1. (11-20)-oriented CsHSe surface (space group R3m, rhombohedral), film 11.2 angstroms in thickness: sX-LDA electron affinity 1.71 eV
2. TiNbO4 (space group Pmma), (100) surface, 7.8 Å film: r2SCAN+D3(BJ) magnetic moment 0.17 μB/atom
3. La4Ni4FeRu3Al8 (space group I-42m): GGA-PBEsol density of states within about 0.4 eV of the Fermi level 0.799 states/eV per atom, spin polarisation near the Fermi level -12.34 %, largest spin moment on one atom 1.006 μB, energy of mixing from LaNiRuAl2 and LaNiFeAl2 in the P4/nmm structure 3.520 meV/atom
4. Mg13Mn (space group C2/m), (100) surface, 12.3 Å film: GGA-PBEsol (remark: not the ground state) magnetic moment 0.25 μB/atom
5. Nb2WMo8 (space group C2/m), (100) surface, 7.8 Å film: r²SCAN surface energy 3.21 J/m2
6. TiAl2 (space group P63/mmc), Mn substituting for Ti, 1 in 12: MVS density of states within about 0.4 eV of the Fermi level 0.396 states/eV per atom, spin polarisation near the Fermi level 3.32 %, net spin moment of the cell 2.218 μB, largest spin moment on one atom 3.909 μB
7. ScZr3Sn2 (space group P-4m2, tetragonal), silicon replacing tin, 1 of 8 replaced: LDA density of states within about 0.4 eV of the Fermi level 0.914 states/eV per atom
8. Ti6Al2C (space group Fm-3m, cubic): BEEF-vdW magnetic moment 0.22 μB/atom